C2H4 adsorbed on Rh(100) was studied in detailed balance with unit sticking on rev-vdW-DF2 (remark: this method missed its lab check on binding energies), where its log10(k_des/s⁻¹) at 200 °C equals 1.3, its log10(k_des/s⁻¹) at 300 °C equals 3.9 and its log10(k_des/s⁻¹) at 400 °C equals 5.6. a single Hf adatom on Si(100)-(2×1), with one Cl on each dimer atom was studied in rev-vdW-DF2 (remark: the same calculation in r2SCAN+rVV10 missed its lab check on metal adatoms; the adatom is only metastable, as it can enter the surface; the adatom is metastable, as it's lower once it enters or rearranges the surface; it lies within the top layers, so is no ordinary adatom), where its ΔE_ads from the free atom (negative = exothermic) equals -3.836 eV. Within LAK on r²SCAN geometries, a Ga atom (bonded to 4 O at 1.83 to 1.94 Å) in a-In-Ga-O (cation ratio In:Ga = 1:5) (non-defective cell, melt-quench realization 5) (remark: such values missed their lab check; a learned potential made the glass) is found to have a ⁷¹Ga quadrupole coupling C_Q (eQV_zz/h) of 19.8 MHz. An O atom (bonded to 3 Ga; 3.71 Å from the defect) at interstitial H (charge +1; as a hydroxyl; nearest metals Ga at 2.3 Å, Ga at 2.4 Å, Ga at 2.6 Å, Zn at 2.6 Å and Ga at 3.1 Å) in a-Ga-Zn-O (cation ratio Ga:Zn = 5:1) was studied in r2SCAN meta-GGA (remark: such values missed their lab check; a learned potential made the glass), where its ¹⁷O quadrupolar coupling constant C_Q equals 5.37 MHz and its quadrupolar asymmetry equals 0.69. Within r²SCAN+rVV10, the reaction HCl(g) → Cl* + H* (dissociative adsorption) at two atoms of one trimer (bare As and bare As) on clean (2×2)-reconstructed InAs(111)B surface (A = 1.92 nm² per surface cell) (remark: this method missed its lab check on barriers; a lower path may exist) is found to have a barrier height referenced to the adsorbed state of 1.27 eV, an ETS − E(separated reactants) of 0.98 eV and a reverse activation energy of 0.04 eV. the gas-phase ion-pair formation e⁻ + TeMe(OtBu) → Te(OtBu)⁺ + CH3⁻ + e⁻ was studied in B2GP-PLYP-D3(BJ)//ωB97X-D3(BJ) (remark: not checked against measurements), where its thermochemical threshold Eth(0 K) equals 10.05 eV. Co on Ge's site at the Lomer edge dislocation in Ge [Fd-3m] (Burgers vector 1/2⟨110⟩, line along ⟨110⟩, glide plane (001), core structure: 5/7 ring, one defect per 16.1 Å of line) was studied in r2SCAN meta-GGA (remark: an electronic state is unsure; the crystal between the cell's cores is strongly sheared), where its Co nearest-neighbour distance at the dislocation core (q = -1) equals 2.26 Å, its q_Löwdin(Co) at the dislocation core, defect charge q = -1 equals 0.67 e, its Hirshfeld magnetic moment of Co at the dislocation core in charge state -1 equals 1.61 μ_B, its distance of the lowest-energy site from the dislocation core centre, charge state -1 equals 5.9 Å and its excess Voronoi volume, in the undecorated dislocation core, of the lowest-energy site for defect charge -1 equals -0.3 %. Within rev-vdW-DF2, the band of the torsion of OH bonded to Hf (mixed with the Hf-O stretch of OH bonded to Hf; motion of the slab's own bonds; 3 modes per cell) at the reacting site before the step O-H* + HfI4 → O-HfI3* + HI on hydroxylated m-HfO₂(-111) (2.3 terminal OH and 2.3 μ-OH per nm²) (in-plane cell area of 1.3 nm²) (remark: such values missed their lab check in r2SCAN+rVV10; less sure, as it couples to atoms that were held) is found to have an intensity-weighted band centre (harmonic) of 519 1/cm.